Within LDA, the orthorhombic BaNCOI(001) surface in Pnma (17.7-Å-thick slab) is found to have an ionization potential of 5.85 eV.
The (100) surface of K2NiF4-type Ca2SiO4 in I4/mmm (8.9 Å film) was studied in HSE, where its ionization potential equals 4.94 eV.
the monoclinic Cd₃SSeTe(010) surface in Cc (7.5-Å-thick slab) was studied in r²SCAN, where its ionization potential equals 5.83 eV.
Within LDA, a sheet of ZrTeHI in R3m (2 layers) (remark: doubtful) is found to have an ionization potential of 3.53 eV.
Within optPBE-vdW, a two-dimensional structure of monoclinic In₂Te₃ in C2/m (1L) is found to have an ionization potential of 5.00 eV.
Within LDA, the monoclinic BaTa₂O₆(010) surface in C2/m (7.8-Å-thick slab) is found to have an ionization potential of 6.28 eV.
Within HISS, a sheet of In3Ga3STe5 in Cm (2 layers) (remark: doubtful) is found to have an ionization potential of 5.68 eV.
Within HSE, the monoclinic NaSnF₂Cl(010) surface in P2₁/m (9.9-Å-thick slab) is found to have an ionization potential of 6.31 eV.
Within HISS, the (11-20) surface of In3GaPSb3 in R3m (4.4 Å film) is found to have an ionization potential of 5.54 eV.
Within r²SCAN, the monoclinic AgH₃NBr(010) surface in P2₁/m (8.9-Å-thick slab) is found to have an ionization potential of 5.40 eV.
Within GGA-PBEsol, a film, in (001) orientation, of CaO₂ (~14 Å thick) is found to have an ionization potential of 3.89 eV.
the rhombohedral KUF₆(112̄0) surface in R3̄ (3.8-Å-thick slab) was studied in LDA+U, where its ionization potential equals 8.64 eV.